oxidative addition reaction Pt(CH<sub>3</sub>)<sub>2</sub> + NH<sub>3</sub> → PtH(CH<sub>3</sub>)<sub>2</sub>(NH<sub>2</sub>) in the gas phase; transition-state theory with Eckart tunneling on ωB97M-V//ωB97X-D3(BJ) (remark: this method missed its lab check on rates; may be far slower at low pressure); log₁₀ of the second-order rate constant (cm³ molecule⁻¹ s⁻¹) in the infinite-pressure limit at 100 °C: -23.2; log₁₀ of the second-order rate constant (cm³ molecule⁻¹ s⁻¹) in the infinite-pressure limit at 200 °C: -21.2; log₁₀ of the second-order rate constant (cm³ molecule⁻¹ s⁻¹) in the infinite-pressure limit at 300 °C: -19.8; log₁₀ of the second-order rate constant (cm³ molecule⁻¹ s⁻¹) in the infinite-pressure limit at 400 °C: -18.7
the gas-phase protolysis NbCl5 + (CH3)2NNH2 → Nb(CH3N(CH3)NH)Cl4 + HCl; transition-state theory with Eckart tunneling on r2SCAN-D4//ωB97X-D3(BJ) (remark: the same calculation in ωB97M-V missed its lab check on rates; overstated, as the saddle lies below the reactants); log₁₀ of the second-order rate constant (cm³ molecule⁻¹ s⁻¹) in the infinite-pressure limit at 100 °C: -12.8; log₁₀ of the second-order rate constant (cm³ molecule⁻¹ s⁻¹) in the infinite-pressure limit at 200 °C: -13.3; log₁₀ of the second-order rate constant (cm³ molecule⁻¹ s⁻¹) in the infinite-pressure limit at 300 °C: -13.6; log₁₀ of the second-order rate constant (cm³ molecule⁻¹ s⁻¹) in the infinite-pressure limit at 400 °C: -13.7
gas-phase reaction Si(CH3)3(N(CH3)2) + SiCl(OSiH3)3 → SiCl(CH3)3 + Si(OSiH3)3(N(CH3)2), second reactant: a molecular model of a chloride; surface modeled: silica; transition-state theory with Eckart tunneling on ωB97M-V//ωB97X-D3(BJ) (remark: not checked against measurements; part of the path wasn't followed, so the barrier may be higher); log₁₀ of the second-order rate constant (cm³ molecule⁻¹ s⁻¹) in the infinite-pressure limit at 100 °C: -32.2; log₁₀ of the second-order rate constant (cm³ molecule⁻¹ s⁻¹) in the infinite-pressure limit at 200 °C: -29.4; log₁₀ of the second-order rate constant (cm³ molecule⁻¹ s⁻¹) in the infinite-pressure limit at 300 °C: -27.5; log₁₀ of the second-order rate constant (cm³ molecule⁻¹ s⁻¹) in the infinite-pressure limit at 400 °C: -26.1
gas-phase protolytic ligand exchange between MoF6 and (CH3)2NNH2 forming Mo(CH3N(CH3)NH)F5 and HF; transition-state theory with Eckart tunneling on PW6B95-D3(BJ)//ωB97X-D3(BJ) (remark: the same calculation in ωB97M-V missed its lab check on rates); log₁₀ of the second-order rate constant (cm³ molecule⁻¹ s⁻¹) in the infinite-pressure limit at 100 °C: -18.5; log₁₀ of the second-order rate constant (cm³ molecule⁻¹ s⁻¹) in the infinite-pressure limit at 200 °C: -17.9; log₁₀ of the second-order rate constant (cm³ molecule⁻¹ s⁻¹) in the infinite-pressure limit at 300 °C: -17.5; log₁₀ of the second-order rate constant (cm³ molecule⁻¹ s⁻¹) in the infinite-pressure limit at 400 °C: -17.1
the gas-phase ligand exchange HfI4 + SiH2Cl2 → HfClI3 + SiH2ClI; transition-state theory with Eckart tunneling on ωB97M-V//ωB97X-D3(BJ) (remark: not checked against measurements); log₁₀ of the second-order rate constant (cm³ molecule⁻¹ s⁻¹) in the infinite-pressure limit at 100 °C: -26.1; log₁₀ of the second-order rate constant (cm³ molecule⁻¹ s⁻¹) in the infinite-pressure limit at 200 °C: -23.7; log₁₀ of the second-order rate constant (cm³ molecule⁻¹ s⁻¹) in the infinite-pressure limit at 300 °C: -22.0; log₁₀ of the second-order rate constant (cm³ molecule⁻¹ s⁻¹) in the infinite-pressure limit at 400 °C: -20.9
Ga(C<sub>2</sub>H<sub>5</sub>)<sub>3</sub> + CH<sub>3</sub>OH → Ga(C<sub>2</sub>H<sub>5</sub>)<sub>2</sub>(CH<sub>3</sub>O) + C<sub>2</sub>H<sub>6</sub> (gas-phase protonolysis); transition-state theory with Eckart tunneling on PBE0-D3(BJ)//ωB97X-D3(BJ) (remark: the same calculation in ωB97M-V missed its lab check on rates); log₁₀ of the second-order rate constant (cm³ molecule⁻¹ s⁻¹) in the infinite-pressure limit at 100 °C: -18.0; log₁₀ of the second-order rate constant (cm³ molecule⁻¹ s⁻¹) in the infinite-pressure limit at 200 °C: -17.3; log₁₀ of the second-order rate constant (cm³ molecule⁻¹ s⁻¹) in the infinite-pressure limit at 300 °C: -16.8; log₁₀ of the second-order rate constant (cm³ molecule⁻¹ s⁻¹) in the infinite-pressure limit at 400 °C: -16.4
gas-phase ligand exchange between MoF<sub>5</sub> and Si<sub>2</sub>H<sub>6</sub> to form MoHF<sub>4</sub> and SiH<sub>3</sub>SiH<sub>2</sub>F; transition-state theory with Eckart tunneling on ωB97M-V//ωB97X-D3(BJ) (ωB97X-V for some structures) (remark: not checked against measurements); log₁₀ of the second-order rate constant (cm³ molecule⁻¹ s⁻¹) in the infinite-pressure limit at 100 °C: -20.8; log₁₀ of the second-order rate constant (cm³ molecule⁻¹ s⁻¹) in the infinite-pressure limit at 200 °C: -19.4; log₁₀ of the second-order rate constant (cm³ molecule⁻¹ s⁻¹) in the infinite-pressure limit at 300 °C: -18.6; log₁₀ of the second-order rate constant (cm³ molecule⁻¹ s⁻¹) in the infinite-pressure limit at 400 °C: -17.9
gas-phase silylation Cu(hfac)(vtms) + SiH4 → Cu(SiH3)(vtms) + Hhfac, Hhfac: hexafluoroacetylacetone (enol), hfac: hexafluoroacetylacetonate, vtms: vinyltrimethylsilane, SiC5H12; transition-state theory with Eckart tunneling on r2SCAN-D4//ωB97X-D3(BJ) (remark: not checked against measurements); log₁₀ of the second-order rate constant (cm³ molecule⁻¹ s⁻¹) in the infinite-pressure limit at 100 °C: -29.9; log₁₀ of the second-order rate constant (cm³ molecule⁻¹ s⁻¹) in the infinite-pressure limit at 200 °C: -26.3; log₁₀ of the second-order rate constant (cm³ molecule⁻¹ s⁻¹) in the infinite-pressure limit at 300 °C: -23.9; log₁₀ of the second-order rate constant (cm³ molecule⁻¹ s⁻¹) in the infinite-pressure limit at 400 °C: -22.3
gas-phase reaction MoCl5 + Si(OOH)(OSiH3)3 → Mo(OOSi(OSiH3)3)Cl4 + HCl, second reactant: a molecular model of a hydroperoxide; surface modeled: silica; transition-state theory with Eckart tunneling on PW6B95-D3(BJ)//ωB97X-D3(BJ) (remark: not checked against measurements; another of the model's groups binds in the highest saddle, which may lie too low); log₁₀ of the second-order rate constant (cm³ molecule⁻¹ s⁻¹) in the infinite-pressure limit at 100 °C: -18.1; log₁₀ of the second-order rate constant (cm³ molecule⁻¹ s⁻¹) in the infinite-pressure limit at 200 °C: -17.9; log₁₀ of the second-order rate constant (cm³ molecule⁻¹ s⁻¹) in the infinite-pressure limit at 300 °C: -17.8; log₁₀ of the second-order rate constant (cm³ molecule⁻¹ s⁻¹) in the infinite-pressure limit at 400 °C: -17.7
the gas-phase reaction Si(OCH3)3(CH2CH2CH3) + C6H5OH → Si(OCH3)2(OC6H5)(CH2CH2CH3) + CH3OH, second reactant: a molecular model of a phenolic hydroxyl; surface modeled: an oxidised carbon mask, or a resist; transition-state theory with Eckart tunneling on PBE0-D3(BJ)//ωB97X-D3(BJ) (remark: not checked against measurements); log₁₀ of the second-order rate constant (cm³ molecule⁻¹ s⁻¹) in the infinite-pressure limit at 100 °C: -28.7; log₁₀ of the second-order rate constant (cm³ molecule⁻¹ s⁻¹) in the infinite-pressure limit at 200 °C: -26.2; log₁₀ of the second-order rate constant (cm³ molecule⁻¹ s⁻¹) in the infinite-pressure limit at 300 °C: -24.5; log₁₀ of the second-order rate constant (cm³ molecule⁻¹ s⁻¹) in the infinite-pressure limit at 400 °C: -23.4
the gas-phase reaction SiCl3(CH2CH2CH3) + SiH3OH → SiCl2(OSiH3)(CH2CH2CH3) + HCl, second reactant: a molecular model of a lone silanol, in its smallest model; surface modeled: silica; transition-state theory with Eckart tunneling on CCSD(T)//ωB97X-D3(BJ) (remark: not checked against measurements; part of the path wasn't followed, so the barrier may be higher); log₁₀ of the second-order rate constant (cm³ molecule⁻¹ s⁻¹) in the infinite-pressure limit at 100 °C: -25.4; log₁₀ of the second-order rate constant (cm³ molecule⁻¹ s⁻¹) in the infinite-pressure limit at 200 °C: -23.3; log₁₀ of the second-order rate constant (cm³ molecule⁻¹ s⁻¹) in the infinite-pressure limit at 300 °C: -21.9; log₁₀ of the second-order rate constant (cm³ molecule⁻¹ s⁻¹) in the infinite-pressure limit at 400 °C: -20.9
gas-phase reaction Al(CH3)3 + HOSiH2OSiH2OH → Al(OSiH2OSiH2OH)(CH3)2 + CH4, second reactant: a molecular model of a pair of neighbouring silanols; surface modeled: silica; transition-state theory with Eckart tunneling on CCSD(T)//ωB97X-D3(BJ) (remark: not checked against measurements; a proton relay through the neighboring OH wasn't searched, and can be far lower; overstated, as the saddle lies below the reactants); log₁₀ of the second-order rate constant (cm³ molecule⁻¹ s⁻¹) in the infinite-pressure limit at 100 °C: -13.1; log₁₀ of the second-order rate constant (cm³ molecule⁻¹ s⁻¹) in the infinite-pressure limit at 200 °C: -13.7; log₁₀ of the second-order rate constant (cm³ molecule⁻¹ s⁻¹) in the infinite-pressure limit at 300 °C: -14.0; log₁₀ of the second-order rate constant (cm³ molecule⁻¹ s⁻¹) in the infinite-pressure limit at 400 °C: -14.2
gas-phase abstraction Ru(dmpd)2 + H → Ru(CH3C(CH2)CHC(CH2)CH2)(dmpd) + H2, dmpd: 2,4-dimethylpentadienyl; transition-state theory with Eckart tunneling on ωB97M-V//ωB97X-D3(BJ) (remark: not checked against measurements); log₁₀ of the second-order rate constant (cm³ molecule⁻¹ s⁻¹) in the infinite-pressure limit at 100 °C: -15.4; log₁₀ of the second-order rate constant (cm³ molecule⁻¹ s⁻¹) in the infinite-pressure limit at 200 °C: -14.4; log₁₀ of the second-order rate constant (cm³ molecule⁻¹ s⁻¹) in the infinite-pressure limit at 300 °C: -13.8; log₁₀ of the second-order rate constant (cm³ molecule⁻¹ s⁻¹) in the infinite-pressure limit at 400 °C: -13.3
gas-phase oxidative addition Ru(cod)(CO)2 + H2 → RuH2(cod)(CO)2, cod: 1,5-cyclooctadiene; transition-state theory with Eckart tunneling on r2SCAN-D4//ωB97X-D3(BJ) (remark: the same calculation in ωB97M-V missed its lab check on rates; in ωB97M-V at 300 °C it's limited by collisions, so only an upper bound; overstated, as the saddle lies below the reactants; may be far slower at low pressure); log₁₀ of the second-order rate constant (cm³ molecule⁻¹ s⁻¹) in the infinite-pressure limit at 100 °C: -8.8; log₁₀ of the second-order rate constant (cm³ molecule⁻¹ s⁻¹) in the infinite-pressure limit at 200 °C: -8.8; log₁₀ of the second-order rate constant (cm³ molecule⁻¹ s⁻¹) in the infinite-pressure limit at 300 °C: -8.9; log₁₀ of the second-order rate constant (cm³ molecule⁻¹ s⁻¹) in the infinite-pressure limit at 400 °C: -9.2
the gas-phase protolysis Ru(C2H5)Cp(CO)2 + N2H4 → Ru(NH2NH)(C2H5)(CO)2 + CpH; transition-state theory with Eckart tunneling on PBE0-D3(BJ)//ωB97X-D3(BJ) (remark: the same calculation in ωB97M-V missed its lab check on rates; part of the path wasn't followed, so the barrier may be higher); log₁₀ of the second-order rate constant (cm³ molecule⁻¹ s⁻¹) in the infinite-pressure limit at 100 °C: -28.2; log₁₀ of the second-order rate constant (cm³ molecule⁻¹ s⁻¹) in the infinite-pressure limit at 200 °C: -25.4; log₁₀ of the second-order rate constant (cm³ molecule⁻¹ s⁻¹) in the infinite-pressure limit at 300 °C: -23.6; log₁₀ of the second-order rate constant (cm³ molecule⁻¹ s⁻¹) in the infinite-pressure limit at 400 °C: -22.3
gas-phase ligand exchange between MoF<sub>6</sub> and AlI<sub>3</sub> to form MoF<sub>5</sub>I and AlFI<sub>2</sub>; transition-state theory with Eckart tunneling on ωB97M-V//ωB97X-D3(BJ) (ωB97X-V for some structures) (remark: not checked against measurements; overstated, as the saddle lies below the reactants); log₁₀ of the second-order rate constant (cm³ molecule⁻¹ s⁻¹) in the infinite-pressure limit at 100 °C: -14.5; log₁₀ of the second-order rate constant (cm³ molecule⁻¹ s⁻¹) in the infinite-pressure limit at 200 °C: -14.5; log₁₀ of the second-order rate constant (cm³ molecule⁻¹ s⁻¹) in the infinite-pressure limit at 300 °C: -14.5; log₁₀ of the second-order rate constant (cm³ molecule⁻¹ s⁻¹) in the infinite-pressure limit at 400 °C: -14.5
gas-phase ligand exchange between SnCl<sub>4</sub> and Si<sub>2</sub>H<sub>6</sub> to form SnHCl<sub>3</sub> and SiH<sub>3</sub>SiH<sub>2</sub>Cl; transition-state theory with Eckart tunneling on ωB97M-V//ωB97X-D3(BJ) (remark: not checked against measurements); log₁₀ of the second-order rate constant (cm³ molecule⁻¹ s⁻¹) in the infinite-pressure limit at 100 °C: -32.1; log₁₀ of the second-order rate constant (cm³ molecule⁻¹ s⁻¹) in the infinite-pressure limit at 200 °C: -28.2; log₁₀ of the second-order rate constant (cm³ molecule⁻¹ s⁻¹) in the infinite-pressure limit at 300 °C: -25.7; log₁₀ of the second-order rate constant (cm³ molecule⁻¹ s⁻¹) in the infinite-pressure limit at 400 °C: -23.9
gas-phase silylation reaction WF<sub>6</sub> + Si<sub>2</sub>Cl<sub>6</sub> → W(SiCl<sub>3</sub>)F<sub>5</sub> + SiCl<sub>3</sub>F; transition-state theory with Eckart tunneling on ωB97M-V//ωB97X-D3(BJ) (remark: not checked against measurements); log₁₀ of the second-order rate constant (cm³ molecule⁻¹ s⁻¹) in the infinite-pressure limit at 100 °C: -51.2; log₁₀ of the second-order rate constant (cm³ molecule⁻¹ s⁻¹) in the infinite-pressure limit at 200 °C: -43.7; log₁₀ of the second-order rate constant (cm³ molecule⁻¹ s⁻¹) in the infinite-pressure limit at 300 °C: -38.7; log₁₀ of the second-order rate constant (cm³ molecule⁻¹ s⁻¹) in the infinite-pressure limit at 400 °C: -35.2
gas-phase ligand exchange between GeCl<sub>4</sub> and SiH<sub>2</sub>Cl<sub>2</sub> to form GeHCl<sub>3</sub> and SiHCl<sub>3</sub>; transition-state theory with Eckart tunneling on PW6B95-D3(BJ)//ωB97X-D3(BJ) (remark: not checked against measurements); log₁₀ of the second-order rate constant (cm³ molecule⁻¹ s⁻¹) in the infinite-pressure limit at 100 °C: -36.9; log₁₀ of the second-order rate constant (cm³ molecule⁻¹ s⁻¹) in the infinite-pressure limit at 200 °C: -32.2; log₁₀ of the second-order rate constant (cm³ molecule⁻¹ s⁻¹) in the infinite-pressure limit at 300 °C: -29.2; log₁₀ of the second-order rate constant (cm³ molecule⁻¹ s⁻¹) in the infinite-pressure limit at 400 °C: -27.1
gas-phase protolysis Cu(acac)2 + HCl → Cu(acac)Cl + Hacac, Hacac: acetylacetone (enol), acac: acetylacetonate; transition-state theory with Eckart tunneling on PW6B95-D3(BJ)//ωB97X-D3(BJ) (remark: the same calculation in ωB97M-V missed its lab check on rates); log₁₀ of the second-order rate constant (cm³ molecule⁻¹ s⁻¹) in the infinite-pressure limit at 100 °C: -17.2; log₁₀ of the second-order rate constant (cm³ molecule⁻¹ s⁻¹) in the infinite-pressure limit at 200 °C: -16.3; log₁₀ of the second-order rate constant (cm³ molecule⁻¹ s⁻¹) in the infinite-pressure limit at 300 °C: -15.7; log₁₀ of the second-order rate constant (cm³ molecule⁻¹ s⁻¹) in the infinite-pressure limit at 400 °C: -15.2
gas-phase ligand exchange between MoO<sub>2</sub>Br<sub>2</sub> and BCl<sub>3</sub> to form MoO<sub>2</sub>BrCl and BBrCl<sub>2</sub>; transition-state theory with Eckart tunneling on ωB97M-V//ωB97X-D3(BJ) (remark: not checked against measurements); log₁₀ of the second-order rate constant (cm³ molecule⁻¹ s⁻¹) in the infinite-pressure limit at 100 °C: -22.0; log₁₀ of the second-order rate constant (cm³ molecule⁻¹ s⁻¹) in the infinite-pressure limit at 200 °C: -20.5; log₁₀ of the second-order rate constant (cm³ molecule⁻¹ s⁻¹) in the infinite-pressure limit at 300 °C: -19.5; log₁₀ of the second-order rate constant (cm³ molecule⁻¹ s⁻¹) in the infinite-pressure limit at 400 °C: -18.8
gas-phase ligand exchange between NbCl<sub>5</sub> and SiH<sub>2</sub>Cl<sub>2</sub> to form NbHCl<sub>4</sub> and SiHCl<sub>3</sub>; transition-state theory with Eckart tunneling on PBE0-D3(BJ)//ωB97X-D3(BJ) (remark: not checked against measurements); log₁₀ of the second-order rate constant (cm³ molecule⁻¹ s⁻¹) in the infinite-pressure limit at 100 °C: -23.0; log₁₀ of the second-order rate constant (cm³ molecule⁻¹ s⁻¹) in the infinite-pressure limit at 200 °C: -21.3; log₁₀ of the second-order rate constant (cm³ molecule⁻¹ s⁻¹) in the infinite-pressure limit at 300 °C: -20.2; log₁₀ of the second-order rate constant (cm³ molecule⁻¹ s⁻¹) in the infinite-pressure limit at 400 °C: -19.4
homogeneous gas-phase ligand metathesis SnCl<sub>4</sub> + SiH<sub>3</sub>N(CH<sub>3</sub>)<sub>2</sub> → Sn(N(CH<sub>3</sub>)<sub>2</sub>)Cl<sub>3</sub> + SiH<sub>3</sub>Cl; transition-state theory with Eckart tunneling on PBE0-D3(BJ)//ωB97X-D3(BJ) (remark: not checked against measurements); log₁₀ of the second-order rate constant (cm³ molecule⁻¹ s⁻¹) in the infinite-pressure limit at 100 °C: -20.1; log₁₀ of the second-order rate constant (cm³ molecule⁻¹ s⁻¹) in the infinite-pressure limit at 200 °C: -19.2; log₁₀ of the second-order rate constant (cm³ molecule⁻¹ s⁻¹) in the infinite-pressure limit at 300 °C: -18.5; log₁₀ of the second-order rate constant (cm³ molecule⁻¹ s⁻¹) in the infinite-pressure limit at 400 °C: -18.1
gas-phase ligand exchange between MoCl<sub>5</sub> and SiH(CH<sub>3</sub>)<sub>3</sub> to form MoHCl<sub>4</sub> and SiCl(CH<sub>3</sub>)<sub>3</sub>; transition-state theory with Eckart tunneling on PBE0-D3(BJ)//ωB97X-D3(BJ) (remark: not checked against measurements); log₁₀ of the second-order rate constant (cm³ molecule⁻¹ s⁻¹) in the infinite-pressure limit at 100 °C: -16.7; log₁₀ of the second-order rate constant (cm³ molecule⁻¹ s⁻¹) in the infinite-pressure limit at 200 °C: -16.4; log₁₀ of the second-order rate constant (cm³ molecule⁻¹ s⁻¹) in the infinite-pressure limit at 300 °C: -16.1; log₁₀ of the second-order rate constant (cm³ molecule⁻¹ s⁻¹) in the infinite-pressure limit at 400 °C: -15.9
gas-phase oxidative addition Pt(acac)2 + HCl → PtH(acac)2Cl, acac: acetylacetonate; transition-state theory with Eckart tunneling on r2SCAN-D4//ωB97X-D3(BJ) (remark: the same calculation in ωB97M-V missed its lab check on rates; a far lower saddle may exist; may be far slower at low pressure); log₁₀ of the second-order rate constant (cm³ molecule⁻¹ s⁻¹) in the infinite-pressure limit at 100 °C: -46.7; log₁₀ of the second-order rate constant (cm³ molecule⁻¹ s⁻¹) in the infinite-pressure limit at 200 °C: -39.5; log₁₀ of the second-order rate constant (cm³ molecule⁻¹ s⁻¹) in the infinite-pressure limit at 300 °C: -34.8; log₁₀ of the second-order rate constant (cm³ molecule⁻¹ s⁻¹) in the infinite-pressure limit at 400 °C: -31.5
gas-phase reaction MoOF4 + cyclo[NHSiH2NHSiH2] → MoO(NHSiH2NHSiH2F)F3, second reactant: a molecular model of a silazane ring of two Si; surface modeled: silicon nitride; transition-state theory with Eckart tunneling on r2SCAN-D4//ωB97X-D3(BJ) (remark: not checked against measurements; a structure keeps a stray imaginary mode; overstated, as the saddle lies below the reactants); log₁₀ of the second-order rate constant (cm³ molecule⁻¹ s⁻¹) in the infinite-pressure limit at 100 °C: -10.7; log₁₀ of the second-order rate constant (cm³ molecule⁻¹ s⁻¹) in the infinite-pressure limit at 200 °C: -11.6; log₁₀ of the second-order rate constant (cm³ molecule⁻¹ s⁻¹) in the infinite-pressure limit at 300 °C: -12.2; log₁₀ of the second-order rate constant (cm³ molecule⁻¹ s⁻¹) in the infinite-pressure limit at 400 °C: -12.6
gas-phase ligand exchange between SiHCl<sub>3</sub> and AlI<sub>3</sub> to form SiCl<sub>3</sub>I and AlHI<sub>2</sub>; transition-state theory with Eckart tunneling on CCSD(T)//ωB97X-D3(BJ) (remark: not checked against measurements; its basis overbinds saddles with such heavy atoms, so the barrier is probably too low); log₁₀ of the second-order rate constant (cm³ molecule⁻¹ s⁻¹) in the infinite-pressure limit at 100 °C: -28.9; log₁₀ of the second-order rate constant (cm³ molecule⁻¹ s⁻¹) in the infinite-pressure limit at 200 °C: -26.1; log₁₀ of the second-order rate constant (cm³ molecule⁻¹ s⁻¹) in the infinite-pressure limit at 300 °C: -24.2; log₁₀ of the second-order rate constant (cm³ molecule⁻¹ s⁻¹) in the infinite-pressure limit at 400 °C: -22.9
AlCl3 + HCOOH → Al(HCOO)Cl2 + HCl (gas-phase protonolysis); transition-state theory with Eckart tunneling on PBE0-D3(BJ)//ωB97X-D3(BJ) (remark: the same calculation in ωB97M-V missed its lab check on rates; overstated, as the saddle lies below the reactants); log₁₀ of the second-order rate constant (cm³ molecule⁻¹ s⁻¹) in the infinite-pressure limit at 100 °C: -10.8; log₁₀ of the second-order rate constant (cm³ molecule⁻¹ s⁻¹) in the infinite-pressure limit at 200 °C: -11.4; log₁₀ of the second-order rate constant (cm³ molecule⁻¹ s⁻¹) in the infinite-pressure limit at 300 °C: -11.8; log₁₀ of the second-order rate constant (cm³ molecule⁻¹ s⁻¹) in the infinite-pressure limit at 400 °C: -12.0
gas-phase reaction MoOF4 + SiH(NH2)3 → MoH(O)F3 + SiF(NH2)3, second reactant: a molecular model of a hydride on nitride; surface modeled: silicon nitride; transition-state theory with Eckart tunneling on ωB97M-V//ωB97X-D3(BJ) (remark: not checked against measurements; another of the model's groups binds in the highest saddle, which may lie too low); log₁₀ of the second-order rate constant (cm³ molecule⁻¹ s⁻¹) in the infinite-pressure limit at 100 °C: -19.8; log₁₀ of the second-order rate constant (cm³ molecule⁻¹ s⁻¹) in the infinite-pressure limit at 200 °C: -19.1; log₁₀ of the second-order rate constant (cm³ molecule⁻¹ s⁻¹) in the infinite-pressure limit at 300 °C: -18.6; log₁₀ of the second-order rate constant (cm³ molecule⁻¹ s⁻¹) in the infinite-pressure limit at 400 °C: -18.3
the gas-phase abstraction MoOCl3 + CH3 → MoOCl2 + CH3Cl; transition-state theory with Eckart tunneling on PBE0-D3(BJ)//ωB97X-D3(BJ) (remark: not checked against measurements); log₁₀ of the second-order rate constant (cm³ molecule⁻¹ s⁻¹) in the infinite-pressure limit at 100 °C: -15.5; log₁₀ of the second-order rate constant (cm³ molecule⁻¹ s⁻¹) in the infinite-pressure limit at 200 °C: -15.0; log₁₀ of the second-order rate constant (cm³ molecule⁻¹ s⁻¹) in the infinite-pressure limit at 300 °C: -14.7; log₁₀ of the second-order rate constant (cm³ molecule⁻¹ s⁻¹) in the infinite-pressure limit at 400 °C: -14.4
gas-phase reaction of Ru(dmbd)(CO)<sub>2</sub> with HCl yielding RuH(dmbd)Cl(CO)<sub>2</sub> via oxidative addition, dmbd: 2,3-dimethylbutadiene; transition-state theory with Eckart tunneling on r2SCAN-D4//ωB97X-D3(BJ) (remark: the same calculation in ωB97M-V missed its lab check on rates; part of the path wasn't followed, so the barrier may be higher; one step's saddle wasn't found in DFT; overstated, as the saddle lies below the reactants; may be far slower at low pressure); log₁₀ of the second-order rate constant (cm³ molecule⁻¹ s⁻¹) in the infinite-pressure limit at 100 °C: -9.6; log₁₀ of the second-order rate constant (cm³ molecule⁻¹ s⁻¹) in the infinite-pressure limit at 200 °C: -10.2; log₁₀ of the second-order rate constant (cm³ molecule⁻¹ s⁻¹) in the infinite-pressure limit at 300 °C: -10.7; log₁₀ of the second-order rate constant (cm³ molecule⁻¹ s⁻¹) in the infinite-pressure limit at 400 °C: -11.1
SiH<sub>3</sub> + OH abstraction channel of the gas-phase O + SiH<sub>4</sub> reaction; transition-state theory with Eckart tunneling on PW6B95-D3(BJ)//ωB97X-D3(BJ) (remark: a structure keeps a stray imaginary mode); log₁₀ of the second-order rate constant (cm³ molecule⁻¹ s⁻¹) in the infinite-pressure limit at 100 °C: -10.1; log₁₀ of the second-order rate constant (cm³ molecule⁻¹ s⁻¹) in the infinite-pressure limit at 200 °C: -10.2; log₁₀ of the second-order rate constant (cm³ molecule⁻¹ s⁻¹) in the infinite-pressure limit at 300 °C: -10.1; log₁₀ of the second-order rate constant (cm³ molecule⁻¹ s⁻¹) in the infinite-pressure limit at 400 °C: -10.1